- interstitial O in amorphous InGaZnO4 (cooling rate of 270 × 10¹² K/s), at a site where it rests at charge 0 as a peroxide ion, with O bonded to Zn at 2.02 Å, Ga at 2.06 Å, and O bonded to Ga at 1.98 Å, Zn at 2.03 Å: DFT-HSE06 (remark: a learned potential made the glass; not checked against measurements, and a related check on crystals missed; the RPA puts such levels lower in energy; one site in one model; includes a lasting rearrangement of the glass) (0/-2) CTL below the CBM 1.22 eV